Computed values

elementary step *HF → *F + *H on the Si-terminated tetragonal WSi2(112) surface by rev-vdW-DF2 (remark: not checked against measurements) → ΔE_r (each adsorbed species calculated separately) -2.08 eV
ZnInGaO4 (R3m), P(Zn), ordered host, 1×10²⁰ defects per cm³ in charge state +3, at 300 K, within the RTA, excluding free-carrier scattering by PBEsol (partly with r²SCAN force constants) + T-matrix and Boltzmann transport (remark: the same calculation in r2SCAN missed its lab check on dopants that give free carriers; the defect's scattering is probably a little low; the real, disordered material conducts heat much less well) → phonon frequency at 50% thermal conductivity accumulation 1.3 THz, phonon MFP at 50% thermal conductivity accumulation 280 nm